Ca2NiMnCm2O8 (space group Cm) / r²SCAN+U shifted to the HSE06 gap / n(0) 2.26 / ε∞ 5.11 / refractive index at a wavelength of 589 nm 2.39 / zero-frequency electronic birefringence Δn(0) 0.059 / birefringence value (Δn) at λ = 589 nm 0.114 / Vd 9.8
Zr9Mo4B (zirconium molybdenum boride) (space group P63/mmc) / r²SCAN / density of states at the Fermi level 0.71 per eV per atom
MgNb2Rh3Bi3 (space group Cc) / r²SCAN / shear modulus 51.3 GPa / modulus of elasticity in tension 136 GPa / Poisson's ratio 0.33 / D_calc 10.1 g/cc / K 131 GPa / universal anisotropy index (5G_V/GR + KV/KR − 6) 0.01
La6SnGe (lanthanum tin germanide) (space group P4/mmm) / r²SCAN / electric field gradient Vzz at Sn 0.97 ×10²¹ V/m² / EFG asymmetry parameter η at the Sn site 0.00 / electric field gradient Vzz at Ge -0.82 ×10²¹ V/m² / EFG asymmetry parameter η at the Ge site 0.00 / magnitude of e²qQ/h at the Ge site 3.87 MHz / highest nuclear quadrupole resonance frequency of germanium 0.646 MHz
AmReH9 (americium rhenium hydride) (space group P63/mmc) / r²SCAN / average QTAIM atomic volume of Am 21.4 Å³ / average QTAIM atomic volume of Re 13.2 Å³ / average QTAIM atomic volume of H 6.6 Å³
CrGe2F6 (space group C2/c) / r²SCAN+U+rVV10 / ΔEf -2.25 eV/atom
Pb3O4 (lead oxide) (space group Pbam) / r²SCAN / average QTAIM atomic volume of Pb 20.9 Å³ / average QTAIM atomic volume of O 14.2 Å³
ScZrRuZn (space group P4mm) / r²SCAN / shear modulus 59.9 GPa / modulus of elasticity in tension 154 GPa / Poisson's ratio 0.29 / D_calc 7.08 g/cc / K 119 GPa / universal anisotropy index (5G_V/GR + KV/KR − 6) 0.16
Mn2VSe3 (space group P21/m) / HSE06 / theoretical band gap 0.59 eV
intermetallic LaMnIn4 (space group Pmma) / r²SCAN / net magnetic moment μ 0.00 μB/atom
Rb2LiIrH6 (rubidium lithium iridium hydride) (space group P-3m1) / r²SCAN / number of 4p electrons per rubidium atom in filled states 6.0 / band center ε_4p − E_VBM of occupied Rb states -10.16 eV / number of 5d electrons per iridium atom in filled states 8.2 / band center ε_5d − E_VBM of occupied Ir states -1.08 eV / number of 1s electrons per hydrogen atom in filled states 1.3 / band center ε_1s − E_VBM of occupied H states -2.28 eV
Cr3Ta8O24 (chromium tantalum oxide) (space group Pmm2) / r²SCAN+U / ΔEf -2.97 eV/atom
Y2ScTe (yttrium scandium telluride) (space group Amm2) / r²SCAN+rVV10 / number of 4d electrons per yttrium atom in filled states 2.3 / barycentre of the filled part of the Y 4d band referenced to the Fermi energy -1.48 eV / number of 3d electrons per scandium atom in filled states 1.8 / barycentre of the filled part of the Sc 3d band referenced to the Fermi energy -1.17 eV / number of 5s electrons per tellurium atom in filled states 1.6 / barycentre of the filled part of the Te 5s band referenced to the Fermi energy -12.72 eV
intermetallic Sr3Mg3Ag8 (space group Immm) / r²SCAN / unscreened plasma energy of the conduction electrons 4.66 eV / lowest principal unscreened plasma frequency 4.24 eV / ħω of the lowest plasmon 8.01 eV / LSPR quality factor −ε′/ε″ (λ = 633 nm) 1.7 / solar absorptance αs (opaque) 21 % / visible light transmittance of a 10 nm film 39 %
Cs2Hg2CrBr4 (cesium mercury chromium bromide) (space group I4/mmm) / r²SCAN+rVV10 / average QTAIM atomic volume of Cs 36.2 Å³ / average QTAIM atomic volume of Hg 35.2 Å³ / average QTAIM atomic volume of Cr 12.6 Å³ / average QTAIM atomic volume of Br 35.6 Å³
C8H11FN6O7 (space group Cc) / r²SCAN+rVV10 / DOS effective mass md* of the conduction band 17 m0 / Nc at 300 K 1.7e+21 cm⁻³ / spacing of the two lowest CBs 0.00 eV / valence-band hole effective mass 20 m0 / hole density-of-states effective mass 15 m0 / NV (300 K) 1.5e+21 cm⁻³